intermetallic La<sub>3</sub>RhPt<sub>2</sub>In<sub>3</sub>(10-10) in P-62m, 6.6-Å-thick slab
functional: DFT-HSE06
remark: doubtful: it includes the strain energy of another functional's geometry
surface energy: 1.14 J/m2

intermetallic RuIr(110) in I4<sub>1</sub>/amd, 9.4-Å-thick slab
functional: DFT (LDA)
density of states within about 0.2 eV of the Fermi level: 1.284 states/eV per atom